First-principles data

Formula & System & Method & Remark & Result \\
\hline
CuH(acac)(NH₂) formation from Cu(acac) and NH₃ via gas-phase oxidative addition & acac: acetylacetonate & r2SCAN-D4//ωB97X-D3(BJ) & the same calculation in ωB97M-V missed its lab check on activation energies & transition-state enthalpy relative to the separated reactants at 298 K for the triplet pathway 188.1 kJ mol⁻¹ \\
gas-phase protolysis TaH2Cp2(OH) + H2O → TaHCp2(OH)2 + H2 & - & r2SCAN-D4//ωB97X-D3(BJ) & the same calculation in ωB97M-V missed its lab check on activation energies; part of the path wasn't followed, so the barrier may be higher & enthalpy of the singlet transition state relative to the separated reactants at 298 K 66.7 kJ mol⁻¹ \\
the gas-phase protolysis Nb(CH3)3Cl2 + CH3OH → Nb(CH3O)(CH3)2Cl2 + CH4 & - & CCSD(T)//ωB97X-D3(BJ) & the same calculation in ωB97M-V missed its lab check on activation energies; its basis overbinds saddles with such heavy atoms, so the barrier is probably too low & enthalpy of the singlet transition state relative to the separated reactants at 298 K 23.0 kJ mol⁻¹ \\
the gas-phase protolysis MoO2Cl2 + CH3CH2OH → MoO2(CH3CH2O)Cl + HCl & - & r2SCAN-D4//ωB97X-D3(BJ) & the same calculation in ωB97M-V missed its lab check on activation energies & enthalpy of the singlet transition state relative to the separated reactants at 298 K 9.6 kJ mol⁻¹ \\
the gas-phase abstraction RuH2(PF3)4 + CH3 → RuH(PF3)4 + CH4 & - & PBE0-D3(BJ)//ωB97X-D3(BJ) & the same calculation in ωB97M-V missed its lab check on activation energies & enthalpy of activation at 298 K (doublet pathway, from separated reactants) -7.0 kJ mol⁻¹ \\
gas-phase protolysis Ir(EtCp)(CO)2 + CH3OH → Ir(CH3O)(CO)2 + EtCpH & EtCpH: 1-ethylcyclopentadiene & PBE0-D3(BJ)//ωB97X-D3(BJ) & the same calculation in ωB97M-V missed its lab check on activation energies; the saddle lies below the separated products; part of the path wasn't followed, so the barrier may be higher & enthalpy of the singlet transition state relative to the separated reactants at 298 K 83.5 kJ mol⁻¹ \\
protolytic cleavage of a ligand from MoF₅ by (CH₃)₂NNH₂ yielding Mo(CH₃N(CH₃)NH)F₄ and HF in the gas phase & - & PBE0-D3(BJ)//ωB97X-D3(BJ) & the same calculation in ωB97M-V missed its lab check on activation energies; the saddle lies below the separated products & enthalpy of activation at 298 K (doublet pathway, from separated reactants) -72.0 kJ mol⁻¹ \\
gas-phase abstraction Pt(MeCp)(CH3)3 + O → Pt(MeCp)(CH2)(CH3)2 + OH & - & PW6B95-D3(BJ)//ωB97X-D3(BJ) & the same calculation in ωB97M-V missed its lab check on activation energies; the saddle lies below the separated products & transition-state enthalpy relative to the separated reactants at 298 K for the triplet pathway -15.8 kJ mol⁻¹ \\
the gas-phase oxidative addition RhCl3 + H2S → RhH(SH)Cl3 & - & PBE0-D3(BJ)//ωB97X-D3(BJ) & the same calculation in ωB97M-V missed its lab check on activation energies; a ground state's spin is unsure & transition-state enthalpy relative to the separated reactants at 298 K for the triplet pathway -16.5 kJ mol⁻¹ \\
the gas-phase reaction CoCp2 + Si(NH2)4 → Co(NH2)Cp + Si(NH2)3(cyclo[CHCHCHCHCH]) & second reactant: a molecular model of an amino group; surface modeled: silicon nitride & PW6B95-D3(BJ)//ωB97X-D3(BJ) & not checked against measurements; the saddle lies below the separated products; another of the model's groups binds in the highest saddle, which may lie too low & quartet-path enthalpy barrier at 298 K measured from the separated reactants 120.6 kJ mol⁻¹ \\
the gas-phase abstraction Rh(acac)(cod) + CH3 → Rh(cyclo[CH2CH2CHCHCH2CHCHCH])(acac) + CH4 & acac: acetylacetonate, cod: 1,5-cyclooctadiene & ωB97M-V//ωB97X-D3(BJ) & this method missed its lab check on activation energies & enthalpy of activation at 298 K (doublet pathway, from separated reactants) 34.5 kJ mol⁻¹ \\
gas-phase formation of SiHBrCl₂ and HCl from SiHCl₃ and HBr by protonolysis & - & r2SCAN-D4//ωB97X-D3(BJ) & the same calculation in ωB97M-V missed its lab check on activation energies & enthalpy of the singlet transition state relative to the separated reactants at 298 K 137.3 kJ mol⁻¹ \\
gas-phase abstraction from GeH₄ by NH₂ to form GeH₃ and NH₃ & - & PW6B95-D3(BJ)//ωB97X-D3(BJ) & the same calculation in ωB97M-V missed its lab check on activation energies & enthalpy of activation at 298 K (doublet pathway, from separated reactants) 2.2 kJ mol⁻¹ \\
gas-phase protolysis Ru(MeCp)2 + HI → Ru(MeCp)I + MeCpH & MeCpH: 1-methylcyclopentadiene & r2SCAN-D4//ωB97X-D3(BJ) & the same calculation in ωB97M-V missed its lab check on activation energies; the saddle lies below the separated products & enthalpy of the singlet transition state relative to the separated reactants at 298 K 85.5 kJ mol⁻¹ \\
gas-phase formation of WOI₄ and HF from WOFI₃ and HI by protonolysis & - & PW6B95-D3(BJ)//ωB97X-D3(BJ) & the same calculation in ωB97M-V missed its lab check on activation energies & enthalpy of the singlet transition state relative to the separated reactants at 298 K 39.6 kJ mol⁻¹ \\
gas-phase abstraction Ru(PhEt)(chd) + F → Ru(cyclo[C(CH2CH2)CHCHCHCHCH])(chd) + HF & PhEt: ethylbenzene, chd: 1,3-cyclohexadiene & r2SCAN-D4//ωB97X-D3(BJ) & the same calculation in ωB97M-V missed its lab check on activation energies & enthalpy of activation at 298 K (doublet pathway, from separated reactants) -127.0 kJ mol⁻¹ \\